According to PET-OMAD-S (machine-learned potential), hexagonal Pb₃Si₃N₈ [P6̄] has a formation energy per atom of 0.03 eV atom⁻¹.

At the PBE+D3(BJ) level, 2H-TaS₂ [P6₃/mmc] shows an electronic DOS in a window of about ±0.2 eV centered on the Fermi energy of 0.747 states/eV per atom.

At the DFT-PBEsol level, tetragonal NaLaTi₂O₆ [I4̄2m] (under biaxial strain of -2.4% in the (001) plane) shows an out-of-plane strain normal to (001) of 1.811 %.

At the PBE+D3(BJ) level, TaMoS4 [P-6m2] (+1% biaxial strain in the (0001) plane) shows an average volume per atom of 18.4 Å^3/atom.

At the SevenNet-l3i5 (machine-learned potential) level, trigonal LuBiGa₂O₆ [P3̄m1] shows an average volume per atom of 13.0 Å^3/atom.

According to DFT-r2SCAN, hexagonal Sc₂BiAlO₆ [P6̄m2] has a hole effective mass (harmonic mean over directions) of 0.880 m0.

At the DFT-PBE level, MnCoNi6 [Pmm2] shows an electronic DOS in a window of about ±0.2 eV centered on the Fermi energy of 1.190 states/eV per atom, an electron spin polarization in an energy window around EF of -63.60 % and a maximum site-projected spin moment of 3.226 μB.

According to revPBE, hexagonal MoNbN₂ [P6̄m2] (+0.8% uniaxial strain parallel to [0001]) has a calculated band-gap energy of 0.00 eV.